When MnLiKCl₆ in P312, no. 149 is calculated with HSE06, the calculated band gap is 2.4 eV.

We ran mBEEF on the (100) face of MgK₂GeS₄ in I4̄2m, no. 121 (thickness t = 7.6 Å) and found that its calculated band gap is 3.6 eV.

We ran GW (G0W0 from r²SCAN) on cadmium telluride (CdTe) in I4/m, no. 87 and found that its calculated band gap is 1.6 eV. Measurements on CdTe (F-43m) find a band gap of 1.56 eV (bulk).

When the (112̄0) face of Sc₂SbTe in P6₃/mmc, no. 194 (thickness t = 10.2 Å) is calculated with HSE12s, the calculated band gap is 0.0 eV.